With HSE, we obtain for a Sr substitutional on Zn in MgZn7Se8 (#216) (ordered alloy, Wyckoff position 4b, coordinated by 4 Se at an average distance of 2.47 Å) a stable dopant charge state q (the only one) of 0.00 e.
With r2SCAN+rVV10 with HSE06 band edges, we obtain for S on Te's site in Mg3CdTe4 (P-43m) (an ordered alloy) a stable dopant charge state q (the only one) of 0.00 e.